DFT results

| Formula | Space group | Functional | Energy of mixing from SrSi2 and CaSi2 in the I41/amd structure [meV/atom] |
|---|---|---|---|
| strontium calcium silicide SrCa$_{3}$Si$_{8}$ | C222 | DFT-r2SCAN | 5.305 |